RPBE//rev-vdW-DF2 gives the surface reaction CH2CHCC(ads) → CHCHCC(ads) + H(ads) on the Mo/N-terminated (001) plane of β-Mo2N (remark: not checked against measurements; the program warned about an electronic state) a reaction energy (each species adsorbed separately) of 0.17 eV.
r²SCAN+rVV10 predicts that substrate-free 1L 2H-MoTe2 with one Hf adatom has a most stable charge with Fermi level in mid gap of 1 e.
DFT (r2SCAN) gives an O atom (neighbours Ga at 1.78 Å (which has 4 O), In at 2.15 Å (6 O), In at 2.15 Å (5 O); 3.81 Å from the defect) at interstitial H (charge -1; as H on metal; nearest metals In at 1.8 Å, In at 1.9 Å, Ga at 3.1 Å, In at 3.2 Å and In at 3.4 Å) in non-crystalline In-Ga oxide of metal composition In:Ga = 3:1 (remark: not checked against measurements; a learned potential made the glass; usually not the lowest form at this charge; includes a lasting rearrangement of the glass; without the cell's charged background, about 0.2 eV higher per unit of positive charge; with the core hole its sign may differ) an initial-state O 1s binding-energy shift (relative to its element's mean in the defect-free film) of -0.22 eV and an initial-state O 1s binding-energy shift (relative to the same atom without the defect) of -0.64 eV.
r²SCAN+rVV10//rev-vdW-DF2 gives Al(CH3CH(CH2)CH3)2I on the Al termination of Al3Ta(110) (remark: the same calculation in rev-vdW-DF2 missed its lab check; some starts fell apart, so it may be short-lived) an adsorption energy (negative if bound) of -1.84 eV and a formation energy (against Al(s), CH4(g), HI(g) and H2(g)) of 2.86 eV.
ωB97X-D3(BJ) predicts that gaseous NbO2⁺ (singlet, cation of: niobium dioxide) has a Hirshfeld charge on the Nb atom of 1.53 e and a Hirshfeld charge on each O atom of -0.26 e.
r²SCAN+rVV10 predicts that the etch step (*N)3Si(NH2) + HF(g) + NH3(g) → (*N)3SiF + NH3(g) + NH3(g) (HF replacing NH2, with NH3 as the proton's relay) on amorphous Si3N4 slab bearing 4.3 NH2 and 4.3 NH per square nanometer of surface (reaction site: Si, initial bonds to N: 1.72, 1.75, 1.77 and 1.77 Å, bond broken: 1.72 Å, cell area: 1.16 nm²) (remark: its edge-sharing tetrahedra may be unusually reactive; one patch of a glass that a learned potential made; one site of one small amorphous model; the surface is metastable, as it has a lower form) has a length of the new Si-F bond in the product of 1.61 Å.
G0W0 from r²SCAN + r²SCAN+rVV10 relaxation energies predicts that Ca on Mo's site in 2H-MoS2 (P63/mmc) (remark: a doubtful quasiparticle; not converged with the cell's size; not checked against measurements) has a transition level above valence band (-1/-2) of 0.77 eV.
PBE0-D3(BJ) gives the gas-phase reaction V(NEtMe)4 → VH(NEtMe)3 + MeN=CHMe (remark: not checked against measurements) an activation enthalpy at 298 K (one step) of 203.9 kJ/mol and an activation entropy at 298 K and 1 bar (one step) of -19 J/(mol K).
transition-state theory on HSE06-D3(BJ)//r²SCAN+rVV10 gives tetrakis(dimethylamido)hafnium adsorbed on a full inhibitor layer of trimethoxy(phenyl)silane (bound by SiPh(OMe)3 + H* → SiC8H11O2* + CH4O; 2.1 per nm²), less one molecule per cell, on a-SiO2 with a surface OH coverage of 4.1 per nm² (A = 1.45 nm² per cell) (remark: not checked against measurements; one patch of a glass that a learned potential made; the reference layer relaxed to a lower form; the slab has a lower form; with estimated vibrations) a Arrhenius activation energy of molecular desorption (250 °C) of 1.03 eV, a log10 of the rate constant of molecular desorption in s⁻¹ (150 °C) of 6.8, a log10 of the rate constant of molecular desorption in s⁻¹ (250 °C) of 9.2 and a log10 of the rate constant of molecular desorption in s⁻¹ (350 °C) of 10.8.
PBE0-D3(BJ)//ωB97X-D3(BJ) predicts that the gas-phase dissociative electron attachment e⁻ + FeCpH(CO)2 → FeH(CO)2 + Cp⁻ (remark: not checked against measurements; the double hybrid and the other functionals disagree; a ground state's spin is unsure) has a thermochemical threshold energy at 0 K of 2.18 eV.
ωB97M-V/SMD//B3LYP-D4 gives the first transition state in the aqueous cleavage of the Si-O bond of Si(OH)2F-OSiH3 (a cluster model of SiO2) by acid hydrolysis with H3O⁺ (no further explicit waters, etchant at 1 mol/L, associative path; at this point: Si-O forms and H transfer) a Si-O Wiberg bond order (bond to the leaving group) of 0.51, an intrinsic atomic orbital charge on the central Si of 1.99 e, an intrinsic atomic orbital charge on the leaving O of -0.80 e and a Si-O Wiberg bond order (forming bond) of 0.23.
HSE06 on r²SCAN+rVV10 geometries predicts that the (11-20)-plane 180° domain wall of wz-BeO (armchair inversion domain wall, biaxial strain of +4% normal to the polar axis) (remark: not checked against measurements; small changes of the gap are unreliable) has a calculated band gap (of a single domain, on the supercell's k-mesh) of 8.78 eV, a calculated band gap (with the walls, on the supercell's k-mesh) of 8.69 eV, a valence band edge relative to a single domain's of 0.06 eV and a conduction band edge relative to a single domain's of -0.03 eV.